Computed values

formula, case, theory, remark, "surface excess energy per unit area relative to the parent crystal and gaseous H2O at 0 K, averaged over both sides [J/m2]", relative energy (bulk P63mc wurtzite plus free H2O at 0 K set to zero) [meV per cation]
"cubic GaN (110) slab model (rock salt, Fm-3m, 10 cation layers, no substrate)", "2×2 supercell, 3 H2O adsorbed on each surface per 50 Å² cell", one-shot HSE06 on r2SCAN+rVV10 orbitals and geometries, not checked against measurements; the film's outer layers changed phase, -1.435, 746.4